Computed values

With r2SCAN, we obtain for Hf incorporated on the Y sublattice in cubic yttrium oxide in #206 (-1 charge state, on the yttrium site with 6 oxygen neighbors between 2.25 and 2.33 Å) (remark: such values missed their lab check) an initial-state O 1s binding-energy shift from the perfect crystal (mean over 2 atoms 2.1 Å from the defect's centre, the lower in value of 2 sorts there) of -0.07 eV, an initial-state O 1s binding-energy shift from the perfect crystal (one atom 2.1 Å from the defect's centre, the higher in value of 2 sorts there) of 0.02 eV, an initial-state O 1s binding-energy shift from the perfect crystal (one atom 2.2 Å from the defect's centre) of 0.04 eV, an initial-state O 1s binding-energy shift from the perfect crystal (one atom 2.3 Å from the defect's centre) of -0.16 eV, an initial-state O 1s binding-energy shift from the perfect crystal (one atom 2.8 Å from the defect's centre) of -0.61 eV and an initial-state O 1s binding-energy shift from the perfect crystal (one atom 4.0 Å from the defect's centre) of -0.34 eV.
Calculations on a complex of Cl incorporated on the O sublattice and Be incorporated on the Ga sublattice in beta-gallium oxide in #12 (q = 0, sites: Ga (4 O at 1.84–1.87 Å) and O (3 Ga at 1.84–1.94 Å)) with r2SCAN (remark: such values missed their lab check) yield an initial-state O 1s binding-energy shift from the perfect crystal (mean over 3 atoms 2.1 Å from the defect's centre) of -0.49 eV, an initial-state O 1s binding-energy shift from the perfect crystal (one atom 3.0 Å from the defect's centre) of -0.08 eV, an initial-state O 1s binding-energy shift from the perfect crystal (one atom 3.1 Å from the defect's centre) of -0.08 eV, an initial-state O 1s binding-energy shift from the perfect crystal (one atom 3.8 Å from the defect's centre) of 0.31 eV, an initial-state O 1s binding-energy shift from the perfect crystal (mean over 2 atoms 3.9 Å from the defect's centre) of 0.10 eV and an initial-state O 1s binding-energy shift from the perfect crystal (mean over 2 atoms 4.0 Å from the defect's centre) of -0.08 eV.
Calculations on a complex of an O vacancy defect and Ga incorporated on the Zr sublattice in monoclinic zirconia in #14 (-3 charge state, on the oxygen site with 3 zirconium neighbors between 2.05 and 2.16 Å) with r2SCAN (remark: such values missed their lab check) yield an initial-state O 1s binding-energy shift from the perfect crystal (one atom 3.3 Å from the defect's centre, the 4th highest in value of 4 sorts there) of -1.00 eV, an initial-state O 1s binding-energy shift from the perfect crystal (one atom 3.3 Å from the defect's centre, the 3rd highest in value of 4 sorts there) of -0.44 eV, an initial-state O 1s binding-energy shift from the perfect crystal (one atom 3.3 Å from the defect's centre, the 2nd highest in value of 4 sorts there) of -0.36 eV, an initial-state O 1s binding-energy shift from the perfect crystal (one atom 3.3 Å from the defect's centre, the highest in value of 4 sorts there) of -0.26 eV, an initial-state O 1s binding-energy shift from the perfect crystal (one atom 3.5 Å from the defect's centre, the lower in value of 2 sorts there) of -1.15 eV and an initial-state O 1s binding-energy shift from the perfect crystal (one atom 3.5 Å from the defect's centre, the higher in value of 2 sorts there) of -0.36 eV.
With r2SCAN, we obtain for a complex of Hf incorporated on the Al sublattice and F incorporated on the O sublattice in α-alumina (charge state 0) (remark: such values missed their lab check) an initial-state O 1s binding-energy shift from the perfect crystal (one atom 3.2 Å from the defect's centre) of -0.26 eV, an initial-state O 1s binding-energy shift from the perfect crystal (one atom 3.4 Å from the defect's centre, the lower in value of 2 sorts there) of -0.05 eV, an initial-state O 1s binding-energy shift from the perfect crystal (one atom 3.4 Å from the defect's centre, the higher in value of 2 sorts there) of 0.12 eV and an initial-state O 1s binding-energy shift from the perfect crystal (one atom 3.5 Å from the defect's centre) of 0.23 eV.
With r2SCAN, we obtain for a complex of interstitial Li and Sr incorporated on the Hf sublattice in m-hafnium oxide (charge state -1) (remark: such values missed their lab check) an initial-state O 1s binding-energy shift from the perfect crystal (one atom 0.5 Å from the defect's centre) of -0.50 eV, an initial-state O 1s binding-energy shift from the perfect crystal (one atom 2.5 Å from the defect's centre) of -0.46 eV, an initial-state O 1s binding-energy shift from the perfect crystal (one atom 2.6 Å from the defect's centre) of -0.09 eV, an initial-state O 1s binding-energy shift from the perfect crystal (one atom 2.8 Å from the defect's centre) of -0.44 eV, an initial-state O 1s binding-energy shift from the perfect crystal (one atom 3.0 Å from the defect's centre, the lower in value of 2 sorts there) of -0.64 eV and an initial-state O 1s binding-energy shift from the perfect crystal (one atom 3.0 Å from the defect's centre, the higher in value of 2 sorts there) of 0.03 eV.
Calculations on a complex of Ti incorporated on the Hf sublattice and P incorporated on the Si sublattice in zircon-type hafnium silicate (charge state +1) with r2SCAN (remark: such values missed their lab check) yield an initial-state O 1s binding-energy shift from the perfect crystal (mean over 2 atoms 1.3 Å from the defect's centre) of 1.06 eV, an initial-state O 1s binding-energy shift from the perfect crystal (mean over 2 atoms 2.2 Å from the defect's centre) of 0.49 eV, an initial-state O 1s binding-energy shift from the perfect crystal (mean over 2 atoms 2.7 Å from the defect's centre) of 0.57 eV, an initial-state O 1s binding-energy shift from the perfect crystal (mean over 2 atoms 2.8 Å from the defect's centre) of 1.17 eV, an initial-state O 1s binding-energy shift from the perfect crystal (mean over 2 atoms 3.5 Å from the defect's centre) of 0.52 eV and an initial-state Si 2p binding-energy shift from the perfect crystal (one atom 4.4 Å from the defect's centre) of 0.29 eV.
Calculations on interstitial Ir in quartz (silica) in #154 (charge state +3) with r2SCAN (remark: such values missed their lab check) yield an initial-state O 1s binding-energy shift from the perfect crystal (mean over 2 atoms 2.0 Å from the defect's centre) of 4.79 eV, an initial-state O 1s binding-energy shift from the perfect crystal (mean over 2 atoms 2.1 Å from the defect's centre) of 4.66 eV, an initial-state O 1s binding-energy shift from the perfect crystal (mean over 2 atoms 2.2 Å from the defect's centre) of 4.36 eV, an initial-state O 1s binding-energy shift from the perfect crystal (mean over 2 atoms 3.5 Å from the defect's centre) of 2.71 eV and an initial-state O 1s binding-energy shift from the perfect crystal (one atom 3.7 Å from the defect's centre) of 2.38 eV.
With r2SCAN, we obtain for a vacancy of O next to a vacancy of O in ZrSiO4 in I41/amd (charge -2) (remark: such values missed their lab check) an initial-state O 1s binding-energy shift from the perfect crystal (one atom 2.3 Å from the defect's centre, the lower in value of 2 sorts there) of -0.75 eV, an initial-state O 1s binding-energy shift from the perfect crystal (one atom 2.3 Å from the defect's centre, the higher in value of 2 sorts there) of -0.19 eV, an initial-state O 1s binding-energy shift from the perfect crystal (one atom 2.8 Å from the defect's centre) of -0.82 eV, an initial-state O 1s binding-energy shift from the perfect crystal (one atom 3.0 Å from the defect's centre) of -0.74 eV, an initial-state O 1s binding-energy shift from the perfect crystal (one atom 3.2 Å from the defect's centre, the lower in value of 2 sorts there) of -0.77 eV and an initial-state O 1s binding-energy shift from the perfect crystal (one atom 3.2 Å from the defect's centre, the higher in value of 2 sorts there) of -0.58 eV.
Calculations on a complex of Zr incorporated on the La sublattice and N incorporated on the O sublattice in hexagonal lanthanum oxide in #164 (0 charge state, on the oxygen site with 4 lanthanum neighbors between 2.37 and 2.45 Å) with r2SCAN (remark: such values missed their lab check) yield an initial-state O 1s binding-energy shift from the perfect crystal (mean over 3 atoms 2.2 Å from the defect's centre) of 0.43 eV, an initial-state O 1s binding-energy shift from the perfect crystal (mean over 3 atoms 3.9 Å from the defect's centre, the lower in value of 2 sorts there) of -0.12 eV, an initial-state O 1s binding-energy shift from the perfect crystal (mean over 3 atoms 3.9 Å from the defect's centre, the higher in value of 2 sorts there) of 0.00 eV and an initial-state O 1s binding-energy shift from the perfect crystal (one atom 4.0 Å from the defect's centre) of 0.04 eV.
Calculations on Co incorporated on the Mg sublattice in MgO (magnesium oxide) (charge state +1) with r2SCAN (remark: such values missed their lab check; the ground state's spin is unsure) yield an initial-state O 1s binding-energy shift from the perfect crystal (mean over 6 atoms 2.0 Å from the defect's centre) of 1.08 eV.